Simulation summary

Tricarbonyl(cycloheptatriene)molybdenum adsorbed on a full inhibitor layer of acetic acid (bound by AcOH → C2H3O2* + ½ H2; 7.4 per nm²) on bare (110) face of tungsten (surface cell area 1.48 nm²) was studied in rev-vdW-DF2//r2SCAN+rVV10 (remark: not checked against measurements), where its E_ads of the molecule (negative = bound) equals -0.57 eV.

HfCl4 adsorbed on a full inhibitor layer of butylphosphonic acid (bound by BuPO3H2 → PC4H10O3* + ½ H2; 5.7 per nm²), less one molecule per cell, on bare (0001) face of ruthenium (surface cell area 1.57 nm²) was studied in r2SCAN+rVV10 (remark: not checked against measurements; the reference layer relaxed to a lower form), where its E_ads of the molecule (negative = bound) equals -0.34 eV.

Within rev-vdW-DF2//r2SCAN+rVV10, pentanenitrile adsorbed on a-HfO₂ slab with 6.7 surface OH per nm² (surface cell area 1.19 nm²) (remark: not checked against measurements; one patch of a glass that a learned potential made) is found to have an E_ads of the molecule (negative = bound) of -0.97 eV.

Mo(CO)6 adsorbed on a full inhibitor layer of CF3COOH (bound by CF3COOH + NH2* → C2O2F3* + NH3; 3.4 per nm²), less one molecule per cell, on a-Si₃N₄ slab terminated by NH₂ (4.3 nm⁻²) and NH (4.3 nm⁻²) (surface cell area 1.16 nm²) was studied in HSE06-D3(BJ)//r2SCAN+rVV10 (remark: not checked against measurements; one patch of a glass that a learned potential made; the slab has a lower form), where its E_ads of the molecule (negative = bound) equals -0.66 eV.